Simulation summary

## cubic Laves phase GdNi2
r2SCAN meta-GGA results
volume: 15.2 Å³ per atom